Computed values

Formula, Space group, Method, Result
Br3MgNa, "P-6c2, No. 188", HSE06, computed E_g 5.4 eV
LaOsSi, "P4/nmm, No. 129", r²SCAN, Im ε_inter at ħω = 0.5 eV 19; Im ε_inter at ħω = 0.75 eV 13; Im ε_inter at ħω = 1 eV 22; Im ε_inter at ħω = 1.25 eV 22; Im ε_inter at ħω = 1.5 eV 13; Im ε_inter at ħω = 2 eV 14